{"compound": "Sc₂CuSi₃", "space_group": "Fmmm", "method": "r2SCAN", "states at the Fermi level per eV per atom of its element (Sc 3d)": 0.60, "states at the Fermi level per eV per atom of its element (Cu 3d)": 0.064, "states at the Fermi level per eV per atom of its element (Si 3p)": 0.093}
{"compound": "DyNi₄B", "space_group": "P6/mmm", "method": "r2SCAN", "states at the Fermi level per eV per atom of its element (Dy 5d)": 0.28, "states at the Fermi level per eV per atom of its element (Ni 3d)": 0.34, "states at the Fermi level per eV per atom of its element (B 2p)": 0.22}